Simulation summary

r2SCAN meta-GGA gives monoclinic calcium magnesium fluoride CaMg2F6 (C2/m) a calcium phonon band centre of 213 cm^-1, a magnesium phonon band centre of 361 cm^-1 and a fluorine phonon band centre of 291 cm^-1.

r2SCAN+U gives tetragonal spinel CuCr2O4 (remark: may be too low, without LO-TO splitting) an upper limit of the phonon spectrum of 639 cm^-1.